Computed values

Calculations on the dissociation of adsorbed Si2H6 into adsorbed SiH3SiH2 and H on Cl-precovered Mo(110) (8.9 Cl atoms per nm²) (1.12 nm² surface supercell) with RPBE//rev-vdW-DF2 (remark: an adsorbed state may be short-lived; the layer rearranges into a higher form than its reference, and a lower one may exist; the barrier may be far too high, as the top wasn't joined to the reactant; getting through the layer probably has a higher barrier; no saddle, as the path falls straight to the products; the reactant is unbound in this method, so this means little) yield an energy barrier of the proposed pathway from the adsorbed reactant of 1.48 eV.
Calculations on the reaction SiN(C(CH3)(NCH(CH3)2))(CH(CH3)2)* → iPr-amd* + Si* on Co/Si-terminated CoSi(100) (iPr-amd: N,N'-diisopropylacetamidinate) with rev-vdW-DF2 (remark: this method missed its lab check; no saddle, as the path falls straight to the products) yield an energy barrier of the proposed pathway from the adsorbed reactant of 0.11 eV.
With optB88-vdW//rev-vdW-DF2, we obtain for the reaction SiOCH(CH2N(CH3)2)(CH3)* → dmap* + Si* on Si-terminated NiSi2(111) (dmap: 1-dimethylamino-2-propoxide) (remark: the same calculation in rev-vdW-DF2 missed its lab check; no saddle was found on the path) an energy barrier of the proposed pathway from the adsorbed reactant of 0.08 eV.
With rev-vdW-DF2, we obtain for Ni/Si-terminated NiSi(111): SiI2OC(CH3)(CHC(CH3)(O))* -> SiIOC(CH3)(CHC(CH3)(O))* + I* (remark: this method missed its lab check; no saddle was found on the path) an energy barrier of the proposed pathway from the adsorbed reactant of 0.20 eV.
Calculations on the decomposition of adsorbed Al(CH3CH(CH2)CH3)3Cl to adsorbed Al(CH3CH(CH2)CH3)2Cl and adsorbed CH3CH(CH2)CH3 on Al3Ti(110) with Al termination with r²SCAN+rVV10//rev-vdW-DF2 (remark: the same calculation in rev-vdW-DF2 missed its lab check; no saddle, as the path falls straight to the products) yield an energy barrier of the proposed pathway from the adsorbed reactant of 0.41 eV.
Calculations on SiHCl* → SiH* + Cl* on the Si-terminated C54-TiSi2(111) surface with RPBE//rev-vdW-DF2 (remark: no saddle, as the path falls straight to the products) yield an energy barrier of the proposed pathway from the adsorbed reactant of 0.80 eV.
With rev-vdW-DF2, we obtain for the reaction Ni(CH3C(O)CC(CH3)O)(acac)* → Ni(acac)* + CH3C(O)CC(CH3)O* on Al/Ni-terminated NiAl(110) (acac: acetylacetonate) (remark: this method missed its lab check; no saddle was found on the path) an energy barrier of the proposed pathway from the adsorbed reactant of 0.25 eV.
Calculations on the reaction Ru(acac)2(CO)* → Ru(acac)2* + CO* on Ru(10-11) (acac: acetylacetonate) with r²SCAN+rVV10//rev-vdW-DF2 (remark: the same calculation in rev-vdW-DF2 missed its lab check; an earlier saddle may be higher; no saddle was found on the path) yield an energy barrier of the proposed pathway from the adsorbed reactant of 0.35 eV.
With r²SCAN+rVV10//rev-vdW-DF2, we obtain for MoOCl3(ads) → MoCl3(ads) + O(ads) on tetragonal MoSi2(110) (Mo/Si termination) (remark: the same calculation in rev-vdW-DF2 missed its lab check; no saddle, as the path falls straight to the products) an energy barrier of the proposed pathway from the adsorbed reactant of 0.37 eV and an apparent barrier along the proposed path, referenced to the gas-phase reactant of -4.31 eV.
Calculations on the reaction Cu(Me-amd)* → Cu* + Me-amd* on Al-terminated θ-CuAl2(001) (Me-amd: N,N'-dimethylacetamidinate) with optB88-vdW//rev-vdW-DF2 (remark: the same calculation in rev-vdW-DF2 missed its lab check; no saddle, as the path falls straight to the products) yield an energy barrier of the proposed pathway from the adsorbed reactant of 0.31 eV and an apparent barrier along the proposed path, referenced to the gas-phase reactant of -4.18 eV.
Calculations on the reaction Al(CH3CH(CH2)CH3)2(Me-amd)* → Al(CH3CH(CH2)CH3)2* + Me-amd* on Al-terminated RuAl(100) (Me-amd: N,N'-dimethylacetamidinate) with r²SCAN+rVV10//rev-vdW-DF2 (remark: the same calculation in rev-vdW-DF2 missed its lab check; no saddle was found on the path) yield an energy barrier of the proposed pathway from the adsorbed reactant of 0.42 eV and an apparent barrier along the proposed path, referenced to the gas-phase reactant of -1.52 eV.
Calculations on dissociation of adsorbed Ir(cyclo[CCHCHCHCH])(CO)2 into Ir(CO)2* and cyclo[CCHCHCHCH]* on Ir(211) with rev-vdW-DF2 (remark: this method missed its lab check; no saddle, and the path may rise further) yield an energy barrier of the proposed pathway from the adsorbed reactant of 0.49 eV.
With r²SCAN+rVV10//rev-vdW-DF2, we obtain for the conversion of adsorbed Ti(NH)Cl4 to adsorbed Ti(HCl)NCl3 on the N/Ti-terminated TiN(100) surface (remark: the same calculation in rev-vdW-DF2 missed its lab check; no saddle was found on the path) an energy barrier of the proposed pathway from the adsorbed reactant of 1.50 eV.
Calculations on AlH(CH3)2F* → Al(CH3)2F* + H* on the Al-terminated Al3Ta(110) surface with rev-vdW-DF2 (remark: this method missed its lab check; an earlier saddle may be higher; no saddle was found on the path; the top lies below the separated reactants or products) yield an energy barrier of the proposed pathway from the adsorbed reactant of 0.15 eV.
With RPBE//rev-vdW-DF2, we obtain for the SiH2I* → SiH2* + I* step on ruthenium/silicon-terminated CsCl-type RuSi(110) (remark: no saddle was found on the path) an energy barrier of the proposed pathway from the adsorbed reactant of 0.13 eV.
With rev-vdW-DF2, we obtain for the reaction Rh(cyclo[C(CH2)CHCHCHCH])(chd)* → Rh(chd)* + cyclo[C(CH2)CHCHCHCH]* on Rh(111) (chd: 1,3-cyclohexadiene) (remark: this method missed its lab check; no saddle, as the path falls straight to the products) an energy barrier of the proposed pathway from the adsorbed reactant of 0.21 eV.